{"formula": "MgZnO2", "sg": "P-4m2, #115", "case": "Ag_Mg defect, substitution level 1/8", "xc": "optB88-vdW+U", "total spin moment ms of the cell [μ_B]": 1, "largest local magnetic moment (spin contribution) [μ_B]": 0.310}
{"formula": "SnSi3", "sg": "P3m1, #156", "case": "V_Sn^{0} defect, periodic cell with 36 atoms", "xc": "DFT-PBE", "remark": "doubtful: the moment doesn't fit the electron count, so bands are partly filled on this k-mesh", "total spin moment ms of the cell [μ_B]": 1.154, "largest local magnetic moment (spin contribution) [μ_B]": 0.153}
{"formula": "HfSnS4", "sg": "P3m1, #156", "case": "As_S defect (site 4 of 4), As doping level: 6.25%", "xc": "rev-vdW-DF2", "remark": "doubtful", "total spin moment ms of the cell [μ_B]": 0.376, "largest local magnetic moment (spin contribution) [μ_B]": 0.093}
{"formula": "GaAlAsSb", "sg": "R3m, #160", "case": "V_Al^{0} defect, periodic cell with 28 atoms", "xc": "DFT-PBE", "remark": "doubtful", "total spin moment ms of the cell [μ_B]": 0.319, "largest local magnetic moment (spin contribution) [μ_B]": 0.045}